DFT-r2SCAN gives Ca5Ga2N4 (Cmce) (temp. 600 K) (remark: metallic, and in good metals electrons carry most of the heat; the lattice part leaves out scattering by electrons, so may be too high) a lattice thermal conductivity of 2.4 W m⁻¹ K⁻¹, a κ_lat without phonon-isotope scattering of 2.5 W m⁻¹ K⁻¹, a lattice thermal conductivity at a crystallite size of 100 nm of 1.9 W m⁻¹ K⁻¹, a thermal diffusivity of the lattice of 1.1 mm²/s, a ρc_v of 2.27 MJ/(m³ K) and a mode-heat-capacity-weighted average anharmonic linewidth as a percentage of frequency of 4.1.